Computed values

Sr2ZnPAs (space group Cmc21), (100) surface, 6.3 Å film / HISS / electron affinity 3.05 eV
Y2S2Se(010) slab (space group Immm), 10.7 Å thick layer / PBEsol / electron affinity 3.86 eV
Ga2MnO4(010) slab (space group C2/m), 7.5 Å thick layer / r2SCAN (remark: not the ground state) / electron affinity 3.64 eV
Ga4BAs4Sb(11-20) slab (space group R3m), 5.9 Å thick layer / r2SCAN / electron affinity 4.50 eV
Pt2Sn2SSe7 (space group Cm), 2D form, 1L / rVV10 (remark: doubtful) / electron affinity 4.91 eV
CdSe, (10-10)-oriented film, t ≈ 11 Å, outermost Se atoms replaced with Te / MS2 / electron affinity 4.19 eV
Al3InAs4(11-20) slab (space group P3m1), 6.1 Å thick layer / PBEsol / electron affinity 4.49 eV
TiZr3S8, Vac_Zr^0 in a sheet, 36-atom supercell / MS0 / electron affinity 5.28 eV